DFT results

## trigonal BaGe4O9 (space group P321, #150)
r2SCAN results
ε∞ (r2SCAN): 3.24

## orthorhombic Li2GeO3 (space group Cmc21, #36)
r2SCAN results
largest eigenvalue of κ_lat (r2SCAN, phonon BTE, T = 300 K): 17.20 W m-1 K-1

## tetragonal Li2CN2 (space group I4/mmm, #139), (101) slab
r2SCAN results
surface formation energy: 0.37 J/m^2

## monoclinic InBiO4 (space group P21/c, #14), temperature: 300
Boltzmann equation in the hybrid HSE06 results
mean phonon thermal conductivity at room temperature from Boltzmann transport with the HSE06 hybrid functional: 16.73 W m-1 K-1
smallest eigenvalue of κ_lat (HSE06, phonon BTE, T = 300 K): 14.85 W m-1 K-1
ratio of κL along the most conductive direction to that along the least conductive at room temperature (Boltzmann transport, HSE06): 1.37
mean relative phonon linewidth at room temperature (BTE, HSE06): 1.19 %
relative coherence contribution to the lattice thermal conductivity at room temperature (BTE, HSE06): 1.62 %

## FeSi-type RhSi
PBEsol results
volumetric mass density: 8.53 g/cc
decomposition energy (negative if stable): 7 meV atom⁻¹
electronic DOS g(EF): 0.13 per eV per atom
observed: density = 8.3 g/cm³ (B20)

## antiperovskite CuMn3N (space group Pm-3m, #221)
r2SCAN+DMFT at 600 K with a fixed double counting, paramagnetic, with an assumed rate for phonons results
electrical resistivity ρ of the paramagnetic phase at 600 K from DMFT: 224 uOhm cm
DMFT thermopower in the paramagnetic state at 600 K: -1 μV K⁻¹

## orthorhombic SnCoDy (space group Pnma, #62)
PBEsol results
remark: 4f moments left out; the magnetic order is undecided
maximum local magnetic moment: 0.35 Bohr magnetons
net magnetization: 0.00 T
magnitude of the spin polarization at the Fermi level: 0.00 %
magnetic energy difference ΔE = E_other − EFM (lowest-energy other order): -2 meV per magnetic atom

## trigonal TiLiKF6 (space group P312, #149)
at 0 K, r2SCAN results
largest component of the clamped Pockels tensor: 1.81 pm/V
maximum clamped n³r/ε (ε along the applied field): 0.85 pm/V
maximum clamped electro-optic figure of merit n³r: 5.4 pm/V